Computed values

At the r²SCAN+rVV10 level, a T-phase (P42/nmc) HfO2 (001) film with 6 layers of metal ions and vacuum on both sides (indexed with a = 3.6 Å, b = 3.6 Å, c = 5.2 Å, clean slab biaxially strained by -3%) (remark: not checked against measurements; it may have no barrier to the lower form; only metastable) shows a surface stress along the 4.89 Å cell edge (tensile positive) of 4.32 N/m, a surface stress τ transverse to the 4.89 Å unit-cell edge (τ > 0 tensile) of 4.32 N/m and a magnitude of the surface shear stress along the 4.89 Å cell edge of 6.16 N/m.